According to r²SCAN+rVV10, Ru(EtCp)2 adsorbed on bare W(110) (molecularly adsorbed at 0.88 per nm²) (remark: partly dissociated, with a bond stretched by over 18%) has a closest bonding distance of adsorbate Ru to surface W of 2.50 Å, a closest bonding distance of adsorbate C to surface W of 2.26 Å, a closest bonding distance of adsorbate H to surface W of 2.03 Å, a largest change in ruthenium-carbon bond length on adsorption of 1.595 Å, a largest C-C bond length change upon adsorption of 0.104 Å and a largest change in carbon-hydrogen bond length on adsorption of 0.094 Å.